Computed values

- crystalline InGaZnO4 (R3m) containing 7.7×10²⁰ cm⁻³ of substitutional Ge on 6.25% of the Ga positions, crystal with Ga and Zn in separate layers, periodic array of neutral dopants, at the undoped r2SCAN lattice, no spin-orbit coupling: DFT-r2SCAN (remark: not checked against measurements) number of free electrons per dopant atom 1
- As-doped 3C-SiC (F-43m) with 6.25% of the Si sites substituted (3.0×10²¹ cm⁻³), periodic array of neutral dopants, at the undoped r2SCAN lattice, no spin-orbit coupling: LAK on r2SCAN geometries (remark: not checked against measurements) number of free electrons per dopant atom 1
- Si-doped InGaZnO4 (R3m, 11.1% of In sites substituted, 1.4×10²¹ cm⁻³), crystal with Ga and Zn in separate layers, periodic array of neutral dopants, at the undoped r2SCAN lattice, no spin-orbit coupling: LAK on r2SCAN geometries (remark: not checked against measurements) number of free electrons per dopant atom 1
- β-Ga2O3:Zr (C2/m) with [Zr] = 3.2×10²¹ cm⁻³ (8.33% of the Ga sites), periodic array of neutral dopants, site beside 6 O, at the undoped r2SCAN lattice, no spin-orbit coupling: HSE06 on r2SCAN geometries (remark: not checked against measurements; one dopant per cell can't show mixed charge states) number of free electrons per dopant atom 1
- Si3Ge (space group P-4m2) with 12.5% of the Ge atoms replaced by Bi (1.5×10²¹ cm⁻³), ordered alloy, periodic array of neutral dopants, at the undoped r2SCAN lattice, no spin-orbit coupling: HSE06 on r2SCAN geometries (remark: not checked against measurements) number of free electrons per dopant atom 1, calculated bandgap of the undoped material 0.905 eV
- Ge-doped InGaZnO4 (R3m, 25% of Zn sites substituted, 3.1×10²¹ cm⁻³), crystal with Ga and Zn in separate layers, periodic array of neutral dopants, at the undoped r2SCAN lattice, no spin-orbit coupling: TASK on r2SCAN geometries (remark: not checked against measurements) number of free electrons per dopant atom 2
- InP (F-43m) with Si on 3.7% of the In sites (7.3×10²⁰ cm⁻³), periodic array of neutral dopants, at the undoped r2SCAN+rVV10 lattice, no spin-orbit coupling: LAK on r2SCAN geometries (remark: not checked against measurements) number of free electrons per dopant atom 1
- β-Ga2O3 (C2/m) with Ce on 8.33% of the Ga sites (3.2×10²¹ cm⁻³), periodic array of neutral dopants, site beside 6 O, at the undoped r2SCAN lattice, no spin-orbit coupling: DFT-r2SCAN (remark: not checked against measurements; one dopant per cell can't show mixed charge states; dopant states pin the Fermi level, so the carrier count is an estimate) number of free electrons per dopant atom 0.12
- β-Ga2O3:F (C2/m) with [F] = 1.6×10²¹ cm⁻³ (2.78% of the O sites), periodic array of neutral dopants, site beside 3 Ga (1 of them tetrahedral), at the undoped r2SCAN lattice, site symmetry m, no spin-orbit coupling: DFT-r2SCAN (remark: not checked against measurements; another form is close in energy, and other methods may prefer it) number of free electrons per dopant atom 1
- Sc-doped InGaZnO4 (R3m, 25% of Zn sites substituted, 3.1×10²¹ cm⁻³), crystal with Ga and Zn in separate layers, periodic array of neutral dopants, at the undoped r2SCAN lattice, no spin-orbit coupling: DFT-r2SCAN (remark: not checked against measurements) number of free electrons per dopant atom 1
- H-doped InGaZnO4 (R3m, 2.78% of O sites substituted, 1.4×10²¹ cm⁻³), crystal with Ga and Zn in separate layers, periodic array of neutral dopants, site beside 1 Ga and 3 Zn, at the undoped r2SCAN lattice, site symmetry m, no spin-orbit coupling: HSE06 on r2SCAN geometries (remark: not checked against measurements) number of free electrons per dopant atom 1, calculated bandgap of the undoped material 2.995 eV
- Ge:Sb (Fd-3m, [Sb] = 3.4×10²⁰ cm⁻³, 0.781% of Ge sites), periodic array of neutral dopants, at the undoped r2SCAN lattice, no spin-orbit coupling, conduction band edge taken at L: TASK on r2SCAN geometries (remark: not checked against measurements) number of free electrons per dopant atom 1